## BaZrSe3 (barium zirconium selenide) in C2221, no. 20
r2SCAN+rVV10 results
quadrupole coupling size (Zr): 25.1 MHz
highest NQR line (Zr): 7.49 MHz